DFT results

| crystal | space group | functional | elastic stiffness constant C13 [GPa] | elastic stiffness constant C33 [GPa] | elastic stiffness constant C44 [GPa] | orientationally averaged unscreened plasma frequency [eV] | basal-plane Drude plasma energy ħω_p [eV] | intraband plasma frequency ωp (E ∥ c) [eV] |
|---|---|---|---|---|---|---|---|---|
| tetragonal RuIrGeV | P4mm | GGA-PBEsol | 215.7 | 332.0 | 71.92 | 5.893 | 5.833 | 6.011 |
| TiAgAl2 | P-6m2 | GGA-PBEsol | 71.61 | 231.3 | 70.60 | 3.781 | 4.397 | 2.058 |